Computed values

crystal	symmetry	case	functional	DOS within ~0.4 eV of E_F [states/eV per atom]
Bi2Sn4Cu5Au	P3m1	v(Bi)^{0} (next to 6 Cu), 36 atoms per supercell	DFT-r2SCAN	0.369
CuZnLi5	C2	-	DFT-HSE06	0.325
Sn3Nb4	I4/mmm	-	DFT-HSE06	0.445
CoGa4Al	I4/mcm	neutral Ga-on-Al antisite, 24-atom cell	r2SCAN-L	0.382